crystal, symmetry, functional, result
Tl2VF5, Cmcm, PBE+U, E_f -2.67 eV/atom
HfZrTiN3, P3m1, PET-MAD-S 1.6 (machine-learned potential), isotropic shear modulus μ (Hill approximation) 140.4 GPa; Young's modulus (Voigt–Reuss–Hill average) 347.6 GPa; second-order elastic constant C11 390.6 GPa; second-order elastic constant C12 111.2 GPa; second-order elastic constant C13 153.8 GPa; second-order elastic constant C33 371.6 GPa